Computed values

We ran HSE06 on r2SCAN+rVV10 geometries on tetragonal P42/nmc HfO2 with Sc and P substituting 9.38% and 9.38% of the cations, respectively (relaxed lattice parameters and positions (zero stress), one Hf26Sc3P3O64 SQS, no configurational averaging) (remark: not checked against measurements; the tetragonal cell is distorted, and is tetragonal only on average) and found that its highest occupied state relative to that of the ferroelectric Pca2_1 phase (anion alignment) is -0.46 eV and its E_CBM − E_CBM(polar Pca21 phase), aligned at the anions is 0.03 eV.